{"compound": "Ba₂TiO₃(TeO₃)", "space_group": "R3m", "method": "a calculation of effective masses (r²SCAN on HSE06's structure, without spin-orbit coupling)", "lowest hole effective mass in any crystal direction [mₑ]": 0.83, "hole effective mass in the heaviest direction [mₑ]": 1.12, "vertical energy spacing from the valence band edge to the next band below [eV]": 1.59, "minimum energy separation to the next conduction band for states near the CBM [eV]": 0.18, "smallest energy separation to the next band among states near the valence band maximum [eV]": 1.47}